First-principles data

We ran HSE on tetragonal Co2NiCu2 (I4mm, No. 107) (remark: doubtful: the cells may be in different spin or electronic states, so their differences needn't come from the stated change) and found that its average DOS within approximately ±0.2 eV of the Fermi level is 0.266 states/eV per atom, its degree of spin polarisation around EF is -21.87 % and its largest atomic spin magnetic moment is 2.120 μB.
We ran HSE on the tetragonal CoPt8 (1 1 0) surface (I4/mmm, No. 139) (5.8 Å film) and found that its average DOS within approximately ±0.2 eV of the Fermi level is 0.643 states/eV per atom, its degree of spin polarisation around EF is -9.34 % and its largest atomic spin magnetic moment is 2.557 μB.
We ran GGA-PBEsol on the tetragonal AuSn5P4 (1 0 0) surface (I4/mmm, No. 139) (7.8 Å film) (remark: doubtful) and found that its average DOS within approximately ±0.2 eV of the Fermi level is 0.396 states/eV per atom.
We ran GGA-PBEsol on the orthorhombic NbRu4CuAl4 (0 1 0) surface (Amm2, No. 38) (8.4 Å film) and found that its average DOS within approximately ±0.2 eV of the Fermi level is 0.490 states/eV per atom.
We ran HSE on the orthorhombic Ir2Pt (0 0 1) surface (Cmcm, No. 63) (9.6 Å film) and found that its average DOS within approximately ±0.2 eV of the Fermi level is 0.976 states/eV per atom.
We ran GGA-PBEsol on the monoclinic Co2Ag2Cu3 (0 0 1) surface (C2/m, No. 12) (11.8 Å film) and found that its average DOS within approximately ±0.2 eV of the Fermi level is 0.850 states/eV per atom, its degree of spin polarisation around EF is -65.39 % and its largest atomic spin magnetic moment is 1.664 μB.
When the cubic Cs2BiF6 (1 1 1) surface (Fm-3m, No. 225) (5.4 Å film) is calculated with r²SCAN+SOC (remark: doubtful: the average over energy may be far from the value at the Fermi level itself, and can even change the other way), the average DOS within approximately ±0.2 eV of the Fermi level is 0.551 states/eV per atom.
When a two-dimensional crystal of orthorhombic palladium(IV) fluoride (PdF4) (Cmce, No. 64) (1 layer) is calculated with MS1, the average DOS within approximately ±0.2 eV of the Fermi level is 0.403 states/eV per atom.
When the trigonal CoPtCu4 (10-10) surface (P-3m1, No. 164) (6.7 Å film) is calculated with GGA-PBEsol, the average DOS within approximately ±0.2 eV of the Fermi level is 0.739 states/eV per atom, the degree of spin polarisation around EF is -39.54 % and the largest atomic spin magnetic moment is 1.715 μB.
When Mg2Rh (Cmcm) is calculated with r²SCAN+rVV10, the average DOS within approximately ±0.2 eV of the Fermi level is 0.272 states/eV per atom.
We ran rMS-RPBEl on the orthorhombic ordered Hf0.5Zr0.5N (1 0 0) surface (Pmmn, No. 59) (14.1 Å film) and found that its average DOS within approximately ±0.2 eV of the Fermi level is 0.394 states/eV per atom.
When the (001) surface of MgLa2 (Cmcm) (11.4 Å film) is calculated with vdW-DF (remark: doubtful: the cells may differ in a second way, such as a distortion that only some of them made, so their differences needn't come from the stated change), the average DOS within approximately ±0.2 eV of the Fermi level is 1.247 states/eV per atom.
We ran mTASK on the monoclinic Ta2W3Si10 (1 0 0) surface (C2/m, No. 12) (12.5 Å film) and found that its average DOS within approximately ±0.2 eV of the Fermi level is 0.315 states/eV per atom.
When the rhombohedral Fe3Co2Ni2 (11-20) surface (R3m, No. 160) (6.2 Å film) is calculated with GGA-PBEsol, the average DOS within approximately ±0.2 eV of the Fermi level is 1.116 states/eV per atom, the degree of spin polarisation around EF is -73.38 % and the largest atomic spin magnetic moment is 2.966 μB.
We ran GGA-PBEsol on the orthorhombic CoNi (0 1 0) surface (Pnma, No. 62) (7.9 Å film) and found that its average DOS within approximately ±0.2 eV of the Fermi level is 1.150 states/eV per atom, its degree of spin polarisation around EF is -74.53 % and its largest atomic spin magnetic moment is 1.822 μB.
We ran HSE on the hexagonal MgAg3 (0001) surface (P63/mmc, No. 194) (9.5 Å film) (remark: doubtful) and found that its average DOS within approximately ±0.2 eV of the Fermi level is 0.288 states/eV per atom.
When the tetragonal BaAu2GaAl (1 0 0) surface (P4/nmm, No. 129) (9.2 Å film) is calculated with optB86b-vdW, the average DOS within approximately ±0.2 eV of the Fermi level is 0.692 states/eV per atom.
We ran WC on the hexagonal Ag3Cu (0001) surface (P63/mmc, No. 194) (9.1 Å film) and found that its average DOS within approximately ±0.2 eV of the Fermi level is 0.194 states/eV per atom.
When a (100) film of Ta2WMo6 (about 12 Å thick (on the ordered crystal's own axes), with Ti for the outermost Mo) is calculated with HSE, the average DOS within approximately ±0.2 eV of the Fermi level is 0.527 states/eV per atom.
When trigonal Pd2Ag7 (P-31m, No. 162) is calculated with r²SCAN+SOC (remark: doubtful), the average DOS within approximately ±0.2 eV of the Fermi level is 0.323 states/eV per atom.
When the tetragonal CaMgAu2 (1 1 0) surface (P4/mmm, No. 123) (7.2 Å film) is calculated with HISS+SOC (remark: doubtful), the average DOS within approximately ±0.2 eV of the Fermi level is 0.467 states/eV per atom.
When hexagonal Ti6InSb2 (P-62m, No. 189) is calculated with r²SCAN-L, the average DOS within approximately ±0.2 eV of the Fermi level is 0.578 states/eV per atom.
When YbHg2 (P6/mmm) is calculated with r²SCAN (remark: doubtful), the average DOS within approximately ±0.2 eV of the Fermi level is 1.815 states/eV per atom and the average band velocity magnitude at EF is 1.771 10⁵ m/s.
We ran r²SCAN on the orthorhombic Y2Co2Zn (1 0 0) surface (Immm, No. 71) (6.1 Å film) and found that its average DOS within approximately ±0.2 eV of the Fermi level is 0.920 states/eV per atom.
When the tetragonal Co4NiAl5 (1 1 0) surface (P4/mmm, No. 123) (6.0 Å film) is calculated with GGA-PBEsol, the average DOS within approximately ±0.2 eV of the Fermi level is 0.739 states/eV per atom.
When a slab model of the (100) surface of CaSn4Se6 (about 9 Å thick (on the ordered crystal's own axes)) is calculated with r²SCAN, the average DOS within approximately ±0.2 eV of the Fermi level is 0.350 states/eV per atom.
We ran optB88-vdW on Sc3SnO (P4/mbm) and found that its average DOS within approximately ±0.2 eV of the Fermi level is 0.807 states/eV per atom.
When the orthorhombic CoPd5 (1 0 0) surface (Cmmm, No. 65) (5.7 Å film) is calculated with HSE03, the average DOS within approximately ±0.2 eV of the Fermi level is 0.507 states/eV per atom, the degree of spin polarisation around EF is -48.52 % and the largest atomic spin magnetic moment is 2.596 μB.
When the (11-20) surface of Pd2CuAl3 (P-3m1) (4.3 Å film) is calculated with GGA-PBEsol, the average DOS within approximately ±0.2 eV of the Fermi level is 0.337 states/eV per atom.
We ran mBEEF on the tetragonal Ni2AgAl3 (1 1 0) surface (P4/mmm, No. 123) (10.2 Å film) (remark: doubtful) and found that its average DOS within approximately ±0.2 eV of the Fermi level is 0.407 states/eV per atom.
When the tetragonal Pt8Sn (0 0 1) surface (I4/mmm, No. 139) (7.9 Å film) is calculated with HSE12s, the average DOS within approximately ±0.2 eV of the Fermi level is 0.611 states/eV per atom.
When the monoclinic RhPt8Pd2 (1 0 0) surface (C2/m, No. 12) (6.8 Å film) is calculated with MVS, the average DOS within approximately ±0.2 eV of the Fermi level is 1.378 states/eV per atom.